First-principles data

| formula | space group | system | theory | remark | result |
|---|---|---|---|---|---|
| amorphous In-Ga-Zn oxide (In:Ga:Zn = 1:1:4) | - | Zn atom (bonded to 4 O at 1.90 to 2.10 Å) (the lower in coupling of 2 such), defect-free, quenched sample 2 | r2SCAN | such values missed their lab check; a learned potential made the glass; the sign means little, as η is near 1 | C_Q(⁶⁷Zn) -22.2 MHz; electric field gradient asymmetry parameter 0.94 |
| bare hexagonal La2O3(0001) | - | reaction La* + SiCl4(g) → [1 Si in La's place, with 1 Cl adsorbed]* + LaCl3(g) at a top La atom (originally bonded to 6 O), 1.20 nm² cell | rev-vdW-DF2//r2SCAN+rVV10 | not checked against measurements | ΔE of the conversion reaction -1.03 eV |
| otherwise pristine Si(001)-2×1 surface except for one Sb atom located just underneath the site | - | reaction Cl* + H* → HCl(g) (recombinative desorption) at the two atoms of one dimer (Si-Cl and Si-H), A = 2.36 nm² per surface cell | rev-vdW-DF2//r2SCAN+rVV10 | r2SCAN+rVV10 missed its lab check on barriers; a lower path may exist; no saddle was found | activation energy barrier (Ea) 2.63 eV |
| amorphous Si3N4 with 4.3 NH2 and 4.3 NH per nm² | - | reaction [C2H3O2]* + Ru(cymene)(chd) → [C2H3O2]Ru(cymene)* + chd (Ru(cymene)(chd) = (1,3-cyclohexadiene)(p-cymene)ruthenium) at a full inhibitor layer of acetic acid (bound by AcOH + NH2* → C2H3O2* + NH3; 4.3 per nm²), less one molecule per cell,, 1.16 nm² cell | HSE06-D3(BJ)//r2SCAN+rVV10 | not checked against measurements; its edge-sharing tetrahedra may be unusually reactive; one patch of a glass that a learned potential made; the slab has a lower form | ΔE, separated reactants → separated products 1.41 eV |
| bare molybdenum(110) | - | TaCl5 adsorbed on a full inhibitor layer of aniline (bound by aniline → C6H6N* + ½ H2; 2.6 per nm²), 10 Pa gas pressure, 1.54 nm² cell | transition-state theory on rev-vdW-DF2//r2SCAN+rVV10 | not checked against measurements; with estimated vibrations | log10(θ) at adsorption-desorption equilibrium for the intact molecule, 400 °C, reactions ignored -8.1 |
| reaction Ru(CH2CHCH2)2(cod)* + O* → Ru(CH2CHCH2)(cod)* + CH2CHCH2O* on Ru(0001) | - | cod: 1,5-cyclooctadiene | RPBE//rev-vdW-DF2 | only an estimate, as no saddle converged | reaction barrier referenced to the separately adsorbed reactants 1.60 eV |
| alpha-quartz silica | P3_221 | B_Si–Ge_Si center, charge 0, spin 1/2, about C1 symmetry, nucleus: Si with 4 O at 1.61 to 1.62 Å, 3.65 Å from the atom with the most spin | DD-PBE0 on HSE06 geometries | the isotropic part lacks core polarization | isotropic hyperfine constant a(²⁹Si) 0.83 MHz; A_dip(²⁹Si) (A∥ = A_iso + 2A_dip) -0.31 MHz |
| elementary step CH3NH* → CH2NH* + H* at the Hf/N-terminated (100) surface of HfN | - | - | harmonic transition-state theory on rev-vdW-DF2 | this method missed its lab check on barriers; the program warned about an electronic state | log10 of the forward rate coefficient in s⁻¹ at 200 °C 5.4; log10 of the forward rate coefficient in s⁻¹ at 300 °C 6.7; log10 of the forward rate coefficient in s⁻¹ at 400 °C 7.6; common logarithm of the rate constant of the back reaction in s⁻¹ per site, at 300 °C and unit coverages 6.7 |